Computed values

Compound	Case	Functional	Result
gaseous SnF4(CO)	name: carbonyltetrafluorotin	ωB97X-D3(BJ)	Hirshfeld partial charge on tin 0.89 e; q_Hirshfeld per F atom -0.26 e; Hirshfeld fragment charge of CO 0.15 e
gaseous SnClI3⁺	doublet, cation of: chlorotriiodotin	ωB97X-D3(BJ)	Hirshfeld partial charge on tin 0.45 e; Hirshfeld partial charge on chlorine -0.06 e; least positive Hirshfeld charge at a single I center 0.14 e; Hirshfeld charge of the most positive iodine atom 0.24 e; Hirshfeld spin population on the Sn atom 0.01; Hirshfeld spin population on the Cl atom 0.00
gaseous SnHEt2⁺	singlet, cation of: diethylhydridotin	ωB97X-D3(BJ)	Hirshfeld partial charge on tin 0.83 e; partial charge (Hirshfeld) of the lone H on central Sn -0.03 e; charge per ethyl group (Hirshfeld) 0.10 e
gaseous SnH2(CF3)⁻	singlet, anion of: dihydrido(trifluoromethyl)tin	ωB97X-D3(BJ)	Hirshfeld partial charge on tin -0.21 e; q_Hirshfeld per H atom -0.18 e; Hirshfeld partial charge of the trifluoromethyl (CF₃) ligand -0.44 e
gaseous SnCl(OH)3⁻	doublet, anion of: chlorotrihydroxotin	ωB97X-D3(BJ)	Hirshfeld partial charge on tin 0.42 e; Hirshfeld partial charge on chlorine -0.46 e; minimum Hirshfeld fragment charge q(OH) of one hydroxo ligand -0.33 e; most positive Hirshfeld partial charge on a single hydroxide ligand -0.32 e; Hirshfeld spin population on the Sn atom 0.56; Hirshfeld spin population on the Cl atom 0.16
gaseous Sn(O)Me	name: methyloxotin	ωB97X-D3(BJ)	Hirshfeld partial charge on tin 0.44 e; Hirshfeld partial charge on oxygen -0.33 e; Hirshfeld charge of the methyl ligand -0.11 e; Hirshfeld spin population on the Sn atom 0.08; Hirshfeld spin population on the O atom 0.80; Hirshfeld spin population on the methyl ligand 0.12
gaseous SnCl4(NH3)⁺	doublet, cation of: amminetetrachlorotin	ωB97X-D3(BJ)	Hirshfeld partial charge on tin 0.60 e; least positive Hirshfeld charge at a single Cl center -0.07 e; Hirshfeld charge of the most positive chlorine atom 0.11 e; Hirshfeld charge of the ammine ligand 0.41 e; Hirshfeld spin population on the Sn atom 0.01; minimum Cl atomic spin population (Hirshfeld) 0.00
gaseous SnCl2Br	name: bromodichlorotin	ωB97X-D3(BJ)	Hirshfeld partial charge on tin 0.48 e; q_Hirshfeld per Cl atom -0.17 e; Hirshfeld partial charge on bromine -0.13 e; Hirshfeld spin population on the Sn atom 0.56; Hirshfeld N_α − N_β for each Cl atom 0.13; Hirshfeld spin population on the Br atom 0.17
gaseous Sn(acac)	name: (acetylacetonato)tin	ωB97X-D3(BJ)	Hirshfeld partial charge on tin 0.16 e; sum of Hirshfeld atomic charges over the acetylacetonate ligand -0.16 e; Hirshfeld spin population on the Sn atom 0.91; Hirshfeld spin population on the acetylacetonato ligand 0.10
gaseous Sn(CH2SiMe3)Cl3⁻	doublet, anion of: trichloro(trimethylsilylmethyl)tin	ωB97X-D3(BJ)	Hirshfeld partial charge on tin 0.35 e; Hirshfeld charge on the trimethylsilylmethyl ligand -0.30 e; least positive Hirshfeld charge at a single Cl center -0.38 e; Hirshfeld charge of the most positive chlorine atom -0.27 e; Hirshfeld spin population on the Sn atom 0.51; Hirshfeld spin population on the trimethylsilylmethyl ligand 0.09
gaseous Sn(vinyl)	name: vinyltin	ωB97X-D3(BJ)	Hirshfeld partial charge on tin 0.19 e; sum of Hirshfeld atomic charges over the vinyl group -0.19 e; Hirshfeld spin population on the Sn atom 0.92; vinyl Hirshfeld spin population 0.08
gaseous SnH2I2⁺	doublet, cation of: dihydridodiiodotin	ωB97X-D3(BJ)	Hirshfeld partial charge on tin 0.55 e; q_Hirshfeld per H atom 0.00 e; q_Hirshfeld per I atom 0.23 e; Hirshfeld spin population on the Sn atom 0.01; Hirshfeld N_α − N_β for each H atom 0.00; Hirshfeld N_α − N_β for each I atom 0.50
gaseous SnCl2Br2	name: dibromodichlorotin	ωB97X-D3(BJ)	Hirshfeld partial charge on tin 0.50 e; q_Hirshfeld per Cl atom -0.15 e; q_Hirshfeld per Br atom -0.10 e
gaseous SnFCl⁺	doublet, cation of: chlorofluorotin	ωB97X-D3(BJ)	Hirshfeld partial charge on tin 1.09 e; Hirshfeld partial charge on fluorine -0.18 e; Hirshfeld partial charge on chlorine 0.09 e; Hirshfeld spin population on the Sn atom 0.55; Hirshfeld spin population on the F atom 0.15; Hirshfeld spin population on the Cl atom 0.30
gaseous SnH3(NMe2)	name: (dimethylamido)trihydridotin	ωB97X-D3(BJ)	Hirshfeld partial charge on tin 0.44 e; lowest partial atomic charge (Hirshfeld) on a lone hydrogen attached to the central tin -0.10 e; highest Hirshfeld charge on a terminal H atom bonded to the central Sn -0.09 e; Hirshfeld charge of the dimethylamido group -0.17 e
gaseous SnH2Me2	name: dihydridodimethyltin	ωB97X-D3(BJ)	Hirshfeld partial charge on tin 0.44 e; stockholder (Hirshfeld) charge on each H atom attached solely to the central Sn -0.10 e; net Hirshfeld charge of each methyl (CH3) ligand -0.12 e
gaseous SnF4(OMe2)	name: (dimethyl ether)tetrafluorotin	ωB97X-D3(BJ)	Hirshfeld partial charge on tin 0.83 e; q_Hirshfeld per F atom -0.28 e; Hirshfeld charge on the dimethyl ether ligand 0.27 e
gaseous SnH2(iPr)⁻	singlet, anion of: dihydrido(isopropyl)tin	ωB97X-D3(BJ)	Hirshfeld partial charge on tin -0.24 e; stockholder (Hirshfeld) charge on each H atom attached solely to the central Sn -0.19 e; Hirshfeld charge on the isopropyl group -0.37 e
gaseous SnMe2(tBu)⁺	singlet, cation of: (tert-butyl)dimethyltin	ωB97X-D3(BJ)	Hirshfeld partial charge on tin 0.79 e; net Hirshfeld charge of each methyl (CH3) ligand 0.03 e; net charge on the tert-butyl ligand from Hirshfeld population analysis 0.15 e
gaseous Sn(NMe2)2	name: bis(dimethylamido)tin	ωB97X-D3(BJ)	Hirshfeld partial charge on tin 0.35 e; Hirshfeld charge q(NMe2) of each dimethylamido ligand -0.17 e
gaseous SnCl(OH)2⁺	singlet, cation of: chlorodihydroxotin	ωB97X-D3(BJ)	Hirshfeld partial charge on tin 1.06 e; Hirshfeld partial charge on chlorine 0.04 e; Hirshfeld (stockholder) charge on each hydroxo group -0.04 e
gaseous SnMe3(iPr)⁺	doublet, cation of: isopropyltrimethyltin	ωB97X-D3(BJ)	Hirshfeld partial charge on tin 0.65 e; net Hirshfeld charge of each methyl (CH3) ligand -0.01 e; Hirshfeld charge on the isopropyl group 0.38 e; Hirshfeld spin population on the Sn atom 0.17; Hirshfeld spin population on each methyl ligand 0.03; Hirshfeld spin population on the isopropyl ligand 0.74